First-principles data

Within r²SCAN with semicore states, an O atom (bonded to 1 In and 2 Ga at 1.79 to 2.21 Å) in underdense amorphous InGaZnO4 of density 5.24 g/cm³ (quenched structure 2, no defects) (remark: such values missed their lab check; a learned potential made the glass; the sign means little, as η is near 1) is found to have a nuclear quadrupole coupling constant C_Q of ¹⁷O of 4.29 MHz.
A phosphorus interstitial defect in β-gallium sesquioxide was studied in r²SCAN with HSE06 band edges (remark: a lower state may be missing), where its maximum stable charge state, q_max equals 5 e and its q_min (lowest stable charge state) equals -1 e.
An inhibitor layer of chlorotrimethylsilane (bound by SiMe3Cl + H* → SiC3H9* + HCl) on OH-terminated amorphous SiO2 (4.1 OH nm⁻²) (in-plane cell area 1.45 nm², areal density of 0.7 molecules/nm²) was studied in r²SCAN+rVV10 (remark: one patch of a glass that a learned potential made; the slab has a lower form; this layer may not form), where its HOMO level of the slab relative to vacuum equals -7.61 eV and its lowest unoccupied level of the slab relative to vacuum equals -1.81 eV.
Within HSE, V_N defect in the interface region of Si3N4 on Si(111) (a-Si3N4 side, 2.9 Å from interface 2, site with 3 Si nearest neighbors) (remark: one site in one model) is found to have a net spin moment, q = -1 of 0.00 Bohr magnetons and a shortest Si-Si distance across the vacancy in charge state -1 of 2.30 Å.
Within ωB97M-V//r²SCAN+rVV10, the reaction O-H* + O-HfI3* → (O)2HfI2* + HI (later ligand exchange; following O-H* + HfI4 → O-HfI3* + HI; the grafted Hf is bonded to two O and one OH of the surface) on m-HfO2(-111) surface with mixed hydroxylation, 2.3 bridging and 2.3 terminal OH per nm² (slab model with a 1.31 nm² lateral cell) (remark: not checked against measurements) is found to have an energy of reaction to the separated products of 2.07 eV, a reaction energy to the separated products at the best site found of 1.98 eV, a reaction energy, final state = products on the surface before desorption of 1.18 eV and an energy required to desorb the gaseous product of 0.89 eV.
Within HSE, P on Ge's site in zinc-blende SiGe (F-43m) (an ordered alloy, in its lowest form at each charge) (remark: not checked against measurements) is found to have a hydrostatic strain-induced shift in formation energy for charge state q = +1 at ΔV/V = -1.5%, with E_F at the valence band maximum of -44 meV, a hydrostatic strain-induced shift in formation energy for charge state q = +1 at ΔV/V = +1.5%, with E_F at the valence band maximum of 42 meV, a change in defect formation energy at -2% biaxial strain in the (001) plane for charge state +1, with the Fermi level at the VBM of 20 meV, a change in defect formation energy at +2% biaxial strain in the (001) plane for charge state +1, with the Fermi level at the VBM of 242 meV, a change in defect formation energy at -1% strain under uniaxial stress along [110], charge state +1, Fermi level at the VBM of 53 meV and a change in defect formation energy at +1% strain under uniaxial stress along [110], charge state +1, Fermi level at the VBM of 59 meV.
Within RPBE//r²SCAN+rVV10, the reaction SiH2I2(g) → SiH2I* + I* (dissociative adsorption) at the two atoms of one dimer (bare Ge and bare Ge) on otherwise H-terminated Ge(001)-(2×1) (slab model with a 2.56 nm² lateral cell) (remark: r2SCAN+rVV10 missed its lab check on barriers) is found to have an activation barrier relative to the adsorbed state of -0.06 eV, an energy of the transition state above the separated reactants of 0.15 eV, an activation energy of the reverse reaction of 1.26 eV and an overall reaction barrier, maximum energy rise from any state to a subsequent state of 0.20 eV.
a vacancy of Ti in amorphous Ru50Ti50 (mean over sites) was studied in PBEsol on r²SCAN geometries (remark: not checked against measurements; a learned potential made the glass; only 1 site gave a value; sites were chosen for an easy hop of the host's atom), where its vacancy formation energy with μ_Ti = E_bulk(Ti) equals 2.26 eV.